Computed values

TiFeCo4Sn2 (space group No. 123) by DFT (r2SCAN) (remark: the magnetic order is undecided) => site magnetic moment (max.) 3.20 μ_B, magnetization 0.86 T, absolute spin polarisation at the Fermi level 100 %, FM stabilisation energy against the most favourable competing order 3 meV per magnetic atom
RbCoO2 (space group I-42d) by r2SCAN+U+rVV10 => ΔEf -1.4 eV per atom